TiNbRu4Al2 [R-3m] | r2SCAN | enthalpy of formation -0.8 eV/atom
YIn2Cu3O6 (yttrium indium copper oxide) [C2/m], +2.4% [001] uniaxial strain, lateral dimensions fixed | PBEsol | average nearest-neighbor distance 1.941 angstrom | shortest bond length from In to its first coordination sphere 2.211 angstrom | largest In–ligand distance in the first coordination shell 2.214 angstrom
AgAuTe [Cmcm], -1.5% uniaxial strain along [001] | PBEsol | frequency of the lowest Γ-point optical mode (negative values denote imaginary frequencies) 22.64 cm-1
Mo4SSeTe6 [Pm], -1.5% [010] uniaxial strain | rev-vdW-DF2 | largest S–ligand distance in the first coordination shell 2.432 angstrom | average lateral strain 0.311 %
indium monotelluride [P6_3/mmc] | LDA | frequency of the lowest Γ-point optical mode (negative values denote imaginary frequencies) 18.50 cm-1
Lu2GaAlO6 (lutetium gallium aluminum oxide) [R3] | PBEsol (remark: doubtful) | reciprocal of the direction-averaged inverse hole effective mass 1.771 m₀
orthorhombic perovskite barium metaplumbate, biaxially strained by +1.6% in the (001) plane | PBEsol | calculated bandgap 0.2 eV
Ti-W-Cu compound TiWCu2 [Pmm2] | PBE | theoretical density 10.42 g/cm³ | average nearest-neighbor distance 2.667 angstrom | a-axis lattice constant 2.681 angstrom | unit cell dimension b 4.562 angstrom | cell parameter along the c axis 4.674 angstrom | ⟨d⟩ from the W site to its 12 NNs 2.720 angstrom